First-principles data

Calculations on Ga2NAs (space group R3m) (external pressure of 3 GPa) with DFT-PBEsol yield a resistivity from phonons at 300 K (in the basal plane) of 36.59 μΩ cm, a resistivity from phonons at 300 K (along c) of 78.56 μΩ cm, an electron-phonon coupling constant λ of 0.264 and an electrons' mean free path at 300 K of 11.61 nm. Calculations on La2GaAl2Sn (space group Amm2) with HISS yield a density of states within about 0.4 eV of the Fermi level of 0.334 states/eV per atom. Calculations on CdZn4SeTe4 (space group R3m) (biaxially strained by -2.4% in the (10-10) plane) with DFT-HSE06 yield a calculated band gap of 1.2 eV. With r2SCAN+D3(BJ), we obtain for aluminum phosphide (AlP) (space group P42/mnm) a volume of 21 Å³/atom. With DFT-PBEsol, we obtain for Al3BSb3As (space group Amm2) a formation energy of 0.0 eV/atom. When Nb (phase not stated) is measured, the band gap is 0 eV (a metal, no gap). With DFT (LDA), we obtain for niobium (Nb) (space group Fddd) a calculated band gap of 0.0 eV. With r2SCAN+D4, we obtain for Ca2BrCl7 (space group P1) a hole mass (harmonic mean over directions) of 2.087 m_e. Calculations on YZn3Ru2 (space group Cmmm) with PET-OMat-S (machine-learned potential) yield a shear modulus (Hill average) of 39.81 GPa, a Young's modulus (Hill average) of 107.3 GPa, a Poisson's ratio (Hill average) of 0.348, a longitudinal speed of sound in a polycrystal of 4.630 km/s, a transverse speed of sound in a polycrystal of 2.237 km/s and an elastic Debye temperature of 291.4 K.